Computed values

- triclinic BiClI₅In₂K (#1): PET-MAD-S 1.6 (machine-learned potential) lowest ω_opt(Γ) (< 0 if imaginary) 26.51 cm-1
- orthorhombic Ga₅N₂Sb₃ (#44): r2SCAN lowest ω_opt(Γ) (< 0 if imaginary) -47.73 cm-1